Simulation summary

Tl2RaBr8 (space group C2/m) by r2SCAN+rVV10 shifted to the HSE06 gap -> calculated blueshift of the absorption onset from the bandgap 0.06 eV, photon energy at which the direct absorption coefficient reaches 10 μm⁻¹ 2.96 eV, direct absorption coefficient at 589 nm 0.00 per μm, theoretical maximum power conversion efficiency of a 0.5 μm thick solar cell from direct absorption 12.1 %
ErPdZn (space group P-62m) by DFT-r2SCAN -> unscreened intraband plasma energy 3.97 eV, smallest principal Drude plasma energy ħω_p 3.38 eV, lowest bulk plasmon energy 12.93 eV, plasmonic quality factor −ε_1/ε_2 at 633 nm 0.67, α_s (opaque sample) 35 %, T_vis of a 10 nm film 38 %
AuSb2As2 (space group C2/m) by r2SCAN+rVV10 -> (ρλ)_max (worst transport axis) 43.7 ×10⁻¹⁶ Ω m²
GaSbTe2 (space group R-3m) by r2SCAN+rVV10 -> density of states at the Fermi energy 0.033 per eV per atom
Na2BaSiO4 (space group I-42m) by DFT-r2SCAN -> average volume per atom 14.1 A^3/atom
SrRhCd2 (space group Cmcm) by DFT-r2SCAN -> n(Rh 4d) per atom summed over filled states 9.0, Rh 4d-band center vs. E_F (occupied states) -1.66 eV, n(Cd 4d) per atom summed over filled states 10, Cd 4d-band center vs. E_F (occupied states) -8.90 eV
perovskite SrHfS3 (space group Pnma) by DFT-HSE06 -> calculated band gap 2.32 eV
Y2Pd9Zn (space group P4/mmm) by DFT-r2SCAN -> C_abs/V of a small sphere in water (400–700 nm) 11 μm²/μm³, C_abs/V of a small sphere in water (700–1350 nm) 7.1 μm²/μm³
CaBi4O9 (space group P2/c) by DFT-r2SCAN -> mean Bader basin volume V_Bader of Ca 11.8 Å^3, mean Bader basin volume V_Bader of Bi 16.1 Å^3, mean Bader basin volume V_Bader of O 14.4 Å^3
Ti6AlAs2 (space group P-62m) by DFT-r2SCAN -> density of states at the Fermi energy 0.36 per eV per atom
antiperovskite K3OI by r2SCAN+rVV10 -> average Bader charge of K 0.78 e, average Bader charge of O -1.53 e, average Bader charge of I -0.82 e
CsCaInCl6 (space group P312) by r2SCAN+rVV10 -> mean Bader basin volume V_Bader of Cs 39.2 Å^3, mean Bader basin volume V_Bader of Ca 13.1 Å^3, mean Bader basin volume V_Bader of In 13.6 Å^3, mean Bader basin volume V_Bader of Cl 34.5 Å^3